{"compound": "SnTe2Zn", "system": "Vac_Sn (q = 0) in a sheet, 36-atom cell", "method": "HISS", "remark": "doubtful", "work function Φ [eV]": 6.4}
{"compound": "AlMnSi", "space_group": "P4/nmm", "system": "(001)-oriented surface, 11.4 Å film", "method": "r2SCAN", "remark": "doubtful", "surface energy σ [J m⁻²]": 1.7}
{"compound": "Rh2Ta", "space_group": "Pnma", "system": "(001)-oriented surface, 8.2 Å film", "method": "r2SCAN+SOC", "D(E) averaged from about 0.2 eV below to about 0.2 eV above E_F [states/eV per atom]": 0.543}
{"compound": "Cs2P2Se6Zn", "space_group": "P-1", "system": "Ga_Zn, 1 in 4", "method": "PBEsol", "remark": "doubtful: the cells may be in different spin or electronic states, so their differences needn't come from the stated change", "theoretical widest band gap in the vicinity of the Fermi level [eV]": 1.561, "theoretical energy gap between occupied and unoccupied states [eV]": 0.000}
{"compound": "AlV5", "space_group": "Cmmm", "method": "PBEsol", "bulk elastic modulus [GPa]": 179}
{"compound": "Ni2AgSn", "space_group": "Ama2", "system": "(100) surface, 8.8 Å film", "method": "PET-OMat-S (machine-learned potential)", "surface energy σ [J m⁻²]": 0.9}
{"compound": "tin sesquiselenide", "space_group": "R-3c", "system": "(0001)-oriented surface, 9.7 Å film", "method": "TM", "remark": "doubtful: the cell isn't fully relaxed", "work function Φ [eV]": 4.6}
{"compound": "Sn2Si2CGe3", "space_group": "Cmm2", "system": "neutral C vacancy (next to 4 Sn), 32-atom cell", "method": "r2SCAN", "theoretical energy gap between occupied and unoccupied states [eV]": 0.000}
{"compound": "La2SSeTe4", "space_group": "Amm2", "system": "two-dimensional (2D) nanosheet, 2 layers", "method": "MS0", "remark": "doubtful: the differences between the cells may be largely numerical noise or rounding", "work function Φ [eV]": 4.9}
{"compound": "ClHOSr", "space_group": "P6_3mc", "system": "(11-20)-oriented surface, 6.2 Å film", "method": "AM05", "theoretical direct gap E_g,dir [eV]": 4.603}
{"compound": "Cu3Zr5", "space_group": "P4/mmm", "system": "Vac_Zr (q = 0) (site 3 of 3), 32-atom cell, Cu-rich", "method": "r2SCAN", "energy of formation [eV]": 2.9}
{"compound": "pyroxene-type BiGaO3", "system": "(001)-oriented surface, 5.0 Å film", "method": "r2SCAN", "surface energy σ [J m⁻²]": 1.0}
{"compound": "Cl2Cs", "space_group": "I4/mmm", "method": "B1WC", "theoretical widest band gap in the vicinity of the Fermi level [eV]": 3.475, "theoretical energy gap between occupied and unoccupied states [eV]": 3.475}
{"compound": "AlAsGa5N5", "space_group": "Cm", "system": "Vac_N (q = 0) (site 2 of 5), 36-atom cell", "method": "PBEsol", "D(E) averaged from about 0.4 eV below to about 0.4 eV above E_F [states/eV per atom]": 0.103}
{"compound": "In2Ga2AsSb3", "space_group": "Pm", "system": "neutral As interstitial, 32-atom cell", "method": "r2SCAN+rVV10", "cell spin magnetic moment [μ_B]": 1, "max. atomic spin moment m_s [μ_B]": 0.176}
{"compound": "L12-ordered Fe3Pt", "method": "r2SCAN", "a [angstrom]": 3.743, "lab value": "a = 3.73 Å (L1_2, ordered, below 850 C)"}
{"compound": "As2Mg2Sr", "space_group": "P-3m1", "system": "(11-20)-oriented surface, 8.8 Å film", "method": "LDA", "E_vac − E_VBM [eV]": 4.5}
{"compound": "Mo2S6Ta", "system": "Vac_Mo (q = 0) (site 1 of 2) in a sheet, 27-atom cell", "method": "MS-PBEl", "work function Φ [eV]": 5.8}
{"compound": "Cu4InLa", "space_group": "F-43m", "system": "La_Cu (q = 0), 24-atom cell, from the pure elements", "method": "mBEEF", "remark": "doubtful: it includes the strain energy of another functional's geometry", "energy of formation [eV]": 2.4}
{"compound": "Co2Ga2Y", "space_group": "I4/mmm", "system": "Lu_Y, 1 in 5", "method": "PBEsol", "substitution energy E_sub [eV]": 0.2}
{"compound": "GeNb5", "space_group": "Cmmm", "system": "(010)-oriented surface, 6.8 Å film", "method": "vdW-DF", "D(E) averaged from about 0.2 eV below to about 0.2 eV above E_F [states/eV per atom]": 1.139}
{"compound": "Al5GaSe6", "space_group": "Cm", "method": "rev-vdW-DF2", "harmonic average of the effective mass of holes over crystal directions [m0]": 0.366}
{"compound": "BaCu4P2", "space_group": "C2/m", "system": "(110) surface, 3.8 Å film", "method": "HSEsol+SOC", "D(E) averaged from about 0.2 eV below to about 0.2 eV above E_F [states/eV per atom]": 0.137}
{"compound": "C3Mo2W4", "space_group": "Cm", "system": "(010)-oriented surface, 13.5 Å film", "method": "r2SCAN", "D(E) averaged from about 0.2 eV below to about 0.2 eV above E_F [states/eV per atom]": 0.631}
{"compound": "ordered In0.75Al0.25N", "space_group": "Amm2", "system": "Vac_In (q = 0) (site 2 of 2), 32-atom cell, from the pure elements", "method": "PBEsol", "energy of formation [eV]": 6.2}
{"compound": "AgAs2In3S2", "space_group": "P-4m2", "system": "Vac_In (q = 0) (next to 4 As), 32-atom cell, from the pure elements", "method": "r2SCAN+D3(BJ)", "remark": "doubtful: it includes the strain energy of another functional's geometry", "energy of formation [eV]": 3.8}
{"compound": "IrSr2", "system": "film with its surfaces parallel to the (110) planes, about 8 Å thick, with Co for the outermost Ir", "method": "PBEsol", "total magnetic moment per atom [μB/atom]": 0.3}
{"compound": "LaS6Y3", "space_group": "P2_1/m", "method": "PET-OMAD-S (machine-learned potential)", "volume [Å³ per atom]": 23}
{"compound": "AlNV2", "space_group": "P6_3/mmc", "system": "(11-20)-oriented surface, 7.1 Å film", "method": "HSEsol", "D(E) averaged from about 0.2 eV below to about 0.2 eV above E_F [states/eV per atom]": 0.468}
{"compound": "Ge3P4", "space_group": "P-43m", "system": "Cu_i (q = 0), 28-atom cell", "method": "r2SCAN", "displacement d_max of the most displaced host atom [angstrom]": 0.197}
{"compound": "Ca5Mg4Al", "space_group": "P4/mmm", "system": "(110) surface, 8.2 Å film", "method": "r2SCAN", "surface energy σ [J m⁻²]": 0.7}
{"compound": "S4SnV", "space_group": "Imma", "method": "HSE06", "remark": "doubtful: it includes the strain energy of another functional's geometry", "E_form [eV/atom]": -0.7}